Simulation summary

* MgCN2 in P63/mmc, #194, temp. 600 K: DFT (r2SCAN) phonon frequency below which 50% of the heat is carried for a grain size of 100 nm 177 1/cm, phonon frequency below which 90% of the heat is carried for a grain size of 100 nm 292 1/cm
* Bi4Te3Se3 in Cm, holes: r2SCAN with spin–orbit coupling (remark: The undoped crystal's own electrons and holes change the coefficient by 10 μV/K or more up to 10¹⁸ per cm³ at 300 K, up to 10¹⁹ at 600 K and up to 10²⁰ at 900 K, and the second set's often at heavier doping and lower temperature too. Those values, of which some even have their sign reversed, hang on the gap, and on giving electrons and holes the same relaxation time. r2SCAN usually makes a gap too narrow. HSE06 gives these bands a gap of 0.21 eV) Seebeck coefficient S at T = 300 K and doping concentration 1e+18 cm⁻³ 389 μV/K, Seebeck coefficient S at T = 300 K and doping concentration 1e+19 cm⁻³ 313 μV/K, Seebeck coefficient S at T = 300 K and doping concentration 1e+20 cm⁻³ 146 μV/K, Seebeck coefficient S at T = 300 K and doping concentration 1e+21 cm⁻³ 24 μV/K
* Na2MoO3(SeO3) in P213, #198: DFT (r2SCAN) highest lattice vibrational frequency 926 1/cm, highest Γ-point LO phonon wavenumber 925 1/cm, average phonon frequency 352 1/cm, Debye temperature ΘD based on the mean phonon frequency ⟨ω⟩ 675 K, maximum phonon gap 159 1/cm, zero-point energy correction 65.4 meV per atom
* Mn3O4 in I41/a: r2SCAN+U and HSE06 εs 11.3
* Pd(BF4)F in P4/n, #85: DFT (r2SCAN) 1D u_rms(Pd) at 298 K 0.095 Å, 1D u_rms(B) at 298 K 0.116 Å, 1D u_rms(F) at 298 K 0.144 Å
* ferroelectric LiNbO3: hybrid DFT (HSE06) clamped-ion dielectric permittivity ε(∞) 4.57, real part of the refractive index 2.14, birefringence magnitude 0.062, normal-incidence reflectivity from ε∞ 0.132, αel 6.87 Å³ per formula unit; vs measured: electronic permittivity = 4.5 (single crystal, at 1060 nm, square of refractive index at 1.06 um), refractive index = 2.2 (at 1550 nm), size of the birefringence = 0.09 (single crystal, at 589 nm)
* Zn4InGaO7 in P63/mmc: DFT (r2SCAN) S11 + S12 at 0 K 3.67 1/TPa, elastic compliance constant s13 at T = 0 K -1.59 1/TPa, elastic compliance constant s33 at T = 0 K 5.25 1/TPa
* BaYAuTeSe2 in Cmcm, #63, free carriers (electrons): r2SCAN with spin–orbit coupling (remark: The undoped crystal's own electrons and holes change the coefficient by 10 μV/K or more up to 10¹⁸ per cm³ at 900 K, and the second set's often at heavier doping and lower temperature too. Those values hang on the gap, and on giving electrons and holes the same relaxation time. r2SCAN usually makes a gap too narrow. HSE06 gives these bands a gap of 1.43 eV) (S²σ/τ)_max at T = 300 K 7.4 ×10¹⁰ W/(m K² s), (S²σ/τ)_max at T = 600 K 18 ×10¹⁰ W/(m K² s), (S²σ/τ)_max at T = 900 K 29 ×10¹⁰ W/(m K² s)
* lutetium scandium oxide Lu3ScO6 in R-3, #148, free carriers (electrons): HSE06 with spin–orbit coupling Seebeck coefficient S at T = 300 K and doping concentration 1e+18 cm⁻³ -389 μV/K, Seebeck coefficient S at T = 300 K and doping concentration 1e+19 cm⁻³ -200 μV/K, Seebeck coefficient S at T = 300 K and doping concentration 1e+20 cm⁻³ -63 μV/K
* strontium aluminum tantalum oxide SrAlTaO5 in C2/c, #15, temp. 600 K: DFT (r2SCAN) single-grain lattice thermal conductivity κl (a axis, 100 nm grain) 2.2 W m-1 K-1, b-axis lattice thermal conductivity of a single 100 nm grain 1.6 W m-1 K-1, κL along c in a single 100 nm grain 2.4 W m-1 K-1
* bismuth scandium iridium oxide BiSc2IrO8 in Cmmm, #65: DFT (r2SCAN) 1D u_rms(Bi) at 0 K 0.027 Å, 1D u_rms(Sc) at 0 K 0.041 Å, 1D u_rms(Ir) at 0 K 0.025 Å, 1D u_rms(O) at 0 K 0.055 Å
* FeAlTeO6 in P-31c, #163, temp. 300 K: r2SCAN+U phonon frequency below which 50% of the heat is carried for a grain size of 100 nm 119 1/cm, phonon frequency below which 90% of the heat is carried for a grain size of 100 nm 321 1/cm